Simulation summary

At the r²SCAN on HSE06 geometries level, Mn on Ga's site next to Sc on Ga's site in wurtzite GaN in P63mc (charge +1, spin 3/2, about Cs symmetry, nucleus: Ga with 4 N at 1.92 to 1.97 Å, 3.24 Å from the atom with the most spin, mean of 2 alike) shows a ⁶⁹Ga quadrupole coupling constant of 15.4 MHz and a local spin population from Voronoi analysis of 0.013 electrons.